Formula	Space group	Case	Method	Remark	Result
SrMg<sub>2</sub>BiSb	P3m1	holes	r²SCAN + spin-orbit coupling	The undoped crystal's own electrons and holes change the coefficient by 10 μV/K or more up to 10¹⁸ per cm³ at 900 K, and the second set's often at heavier doping and lower temperature too. Those values hang on the gap, and on giving electrons and holes the same relaxation time. r2SCAN usually makes a gap too narrow. HSE06 gives these bands a gap of 0.86 eV	S at carrier concentration 1e+18 cm⁻³ and T = 300 K 347 μV K⁻¹; S at carrier concentration 1e+19 cm⁻³ and T = 300 K 180 μV K⁻¹; S at carrier concentration 1e+20 cm⁻³ and T = 300 K 76 μV K⁻¹
Cs4CdSb2Cl12	R-3m	electrons	r²SCAN + spin-orbit coupling	-	S at carrier concentration 1e+18 cm⁻³ and T = 300 K -510 μV K⁻¹; S at carrier concentration 1e+19 cm⁻³ and T = 300 K -314 μV K⁻¹; S at carrier concentration 1e+20 cm⁻³ and T = 300 K -136 μV K⁻¹; S at carrier concentration 1e+21 cm⁻³ and T = 300 K -16 μV K⁻¹